Within rev-vdW-DF2, Mo(C6H6)2 adsorbed on Si-terminated tetragonal MoSi2(112) (remark: this method missed its lab check) is found to have an adsorption energy (negative if bound) of -1.07 eV and a formation energy (against Mo(s), CH4(g) and H2(g)) of 13.15 eV.

Within r2SCAN-D4/SMD//B3LYP-D4, aqueous-phase Si–N bond breaking by HF in silicon nitride modeled by the Si(NH2)2F-NH2 cluster (3 further explicit waters, etchant at 1 mol/L, associative path) (remark: this method missed its lab check) is found to have a Gibbs energy of the reactant complex relative to the separated reactants (25 °C) of 6.2 kJ/mol, a Gibbs energy of the first transition state relative to the separated reactants (Si-F forms, 25 °C) of 14.6 kJ/mol, a Gibbs energy of the first intermediate relative to the separated reactants (adduct, 25 °C) of -51.3 kJ/mol, a Gibbs energy of the second intermediate relative to the separated reactants (adduct, 25 °C) of -52.1 kJ/mol, a Gibbs energy of the second transition state relative to the separated reactants (Si-N breaks, 25 °C) of -23.4 kJ/mol and a Gibbs energy of the product complex relative to the separated reactants (25 °C) of -135.1 kJ/mol.

Within transition-state theory with Eckart tunneling on CCSD(T)//ωB97X-D3(BJ), the gas-phase ligand-exchange reaction BCl3 + SiH3N(CH3)2 → BCl2N(CH3)2 + SiH3Cl (remark: not checked against measurements; overstated, as the saddle lies below the reactants) is found to have a log10 of the rate constant in cm³ molecule⁻¹ s⁻¹ (100 °C, high-pressure limit) of -12.9, a log10 of the rate constant in cm³ molecule⁻¹ s⁻¹ (200 °C, high-pressure limit) of -13.5, a log10 of the rate constant in cm³ molecule⁻¹ s⁻¹ (300 °C, high-pressure limit) of -13.8 and a log10 of the rate constant in cm³ molecule⁻¹ s⁻¹ (400 °C, high-pressure limit) of -14.0.

Within ωB97M-V/SMD//B3LYP-D4, intermediate 2 of the aqueous Ge(SiH3)(OH)2-SiH3 + HF reaction (Ge-Si bond breaking, cluster model of SiGe) (3 further explicit waters, etchant at 1 mol/L, associative path; at this point: with the bond broken and a new group on the center) is found to have an intrinsic atomic orbital charge on the central Ge of 1.38 e, an intrinsic atomic orbital charge on the leaving Si of -0.23 e and a Ge-F Wiberg bond order (new bond) of 0.59.

The reaction RuO4 → RuO4* (in which the surface's Si-N bond parts) at a full inhibitor layer of HCOOH (bound by HCOOH + NH2* → CHO2* + NH3; 4.3 per nm²), less one molecule per cell, on amorphous Si3N4 film surface with NH2 and NH site densities of 4.3 and 4.3 nm⁻², respectively (1.16 nm² cell, gas at 10 Pa) was studied in transition-state theory on optB88-vdW//r2SCAN+rVV10 (remark: not checked against measurements; a higher saddle may lie on the way; from a constrained structure, not a true saddle; its edge-sharing tetrahedra may be unusually reactive; one patch of a glass that a learned potential made; the slab has a lower form; with estimated vibrations), where its log10 of the rate constant of the reaction from the adsorbed state in s⁻¹ (250 °C) equals -13.4.

monoclinic P21/c HfO2 with 6.25% cation-site La doping and 1.56% of O sites vacant for charge compensation (clamped to the polar phase's (001) plane at +2% biaxial strain, in its own lowest orientation, one quasi-random Hf30La2O63 cell) was studied in LDA (remark: not checked against measurements), where its shortest edge of the pseudocubic cell equals 5.101 Å, its middle edge of the pseudocubic cell equals 5.103 Å and its longest edge of the pseudocubic cell equals 5.315 Å.

SiH* → H* + Si* on Br-precovered Mo(110) (6.2 Br/nm²) (1.12 nm² cell) was studied in rev-vdW-DF2, where its Si-H distance in the transition state (breaking bond) equals 2.23 Å, its magnitude of the transition state's imaginary frequency (rigid slab) equals 481 cm-1, its net Bader charge on the adsorbate in the transition state equals -0.39 e and its zero-point correction to the forward barrier equals -0.07 eV.

Within PBE0-D3(BJ), gaseous Ca(guan)2 (guan: N,N'-diisopropyl-2-dimethylamidoguanidinato) is found to have a shortest Ca-N distance (centre to ligand) of 2.325 Å, a longest Ca-N distance (centre to ligand) of 2.334 Å, an intrinsic atomic orbital charge on the central Ca of 1.75 e and a Bader charge on the central Ca of 1.59 e.

C2H4O2 binding to [Zr(OH)2(H2O)6]²⁺ in water (giving [Zr(C2H3O2)(OH)(H2O)6]²⁺ + H2O) (ligand, in any protonation state: acetate) was studied in r2SCAN-D4/SMD//B3LYP-D4 with 12 explicit outer waters (remark: not checked against measurements, and ωB97M-V/SMD's mean absolute error on binding constants is 1.8 log units), where its log10 of the equilibrium constant at 25 °C equals 0.8.

A Ga atom (bonded to 4 O; 3.79 Å from the defect) at an O vacancy holding one H (charge +1; as H on metal; the missing O was bonded to 3 Ga; nearest metals Ga at 1.8 Å, Ga at 1.9 Å, Ga at 2.4 Å, Ga at 3.3 Å and Ga at 3.6 Å) in amorphous Ga2O3 (a-Ga2O3) was studied in r2SCAN (remark: not checked against measurements; a learned potential made the glass; without the cell's charged background, about 0.2 eV higher per unit of positive charge; with the core hole its sign may differ), where its initial-state Ga 1s binding-energy shift (relative to its element's mean in the defect-free film) equals 0.30 eV and its initial-state Ga 1s binding-energy shift (relative to the same atom without the defect) equals 0.12 eV.

Within r2SCAN+rVV10, an m-Hf0.5Zr0.5O2 (-111) slab in vacuum (P21/c, 8 cation layers) (Hf and Zr in alternate planes, with 4 H2O taken up on each face per 44 Å² cell) (remark: not checked against measurements; some molecules are loosely bound and turn easily; sensitive to the arrangement of H; the k-mesh can miss a band edge) is found to have an electron affinity (from the bulk band edge, face with the higher vacuum level) of 1.30 eV and an electron affinity (from the bulk band edge, face with the lower vacuum level) of 1.26 eV.

Within PBE0-D3(BJ)//ωB97X-D3(BJ), the gas-phase dissociative ionization e⁻ + SiMe(OH)2 → Si(OH)2 + CH3⁺ + 2 e⁻ (remark: not checked against measurements) is found to have a thermochemical threshold energy at 0 K of 11.85 eV.

The reaction H* + H* → H2(g) (recombinative desorption) at the two atoms of one dimer (Si-H and Si-H) on otherwise clean Si(001)-2×1 with one Ge atom substituted at the nearest equivalent top-layer site that is not bonded to the site (2.36 nm² cell) was studied in rev-vdW-DF2//r2SCAN+rVV10 (remark: r2SCAN+rVV10 missed its lab check on barriers), where its activation barrier equals 2.31 eV and its reverse barrier (from the adsorbed products) equals 0.58 eV.

Germanium-site vanadium in cristobalite-like GeSe2 [#122] was studied in HSE06 (remark: this method missed its lab check on levels), where its zero phonon line (electron capture at charge 0) equals 1.40 eV, its relaxation energy (electron capture at charge 0) equals 0.35 eV, its mean phonon energy (electron capture at charge 0) equals 27 meV, its lower bound on the Huang Rhys factor (electron capture at charge 0) equals 13.1, its classical barrier to nonradiative capture (electron capture at charge 0) equals 0.80 eV and its emission peak if radiative (electron capture at charge 0) equals 1.06 eV.

adsorbed CH2NC on Si-terminated NiSi2(111) was studied in rev-vdW-DF2, where its net Bader charge on the adsorbate equals -1.35 e, its work function change on adsorption (one adsorbate per 1.15 nm²) equals -0.02 eV and its highest harmonic wavenumber of the adsorbate equals 3008 cm-1.

An O atom (bonded to 2 In, 1 Ga and 1 Zn; 2.51 Å from the defect) at interstitial H (charge +1; as a hydroxyl; nearest metals In at 2.6 Å, Ga at 2.6 Å, In at 2.8 Å, In at 3.1 Å and In at 3.1 Å) in amorphous In-Ga-Zn oxide (In:Ga:Zn = 3:2:1) was studied in r2SCAN (remark: such values missed their lab check; a learned potential made the glass; includes a lasting rearrangement of the glass), where its quadrupole coupling C_Q of ¹⁷O equals 4.78 MHz and its field-gradient asymmetry η equals 0.28.